Simulation summary

Crystal, System, Functional, Remark, Shortest bond from adsorbate Cl to surface Ni [Å]
"atomic Cl adsorbed on δ-Ni2Si(100) (indexed with b < a < c, Ni termination) pre-dosed to 11.5 H per nm²", in-plane cell area 1.05 nm², rev-vdW-DF2, "the layer rearranges into a higher form than its reference, and a lower one may exist", 2.33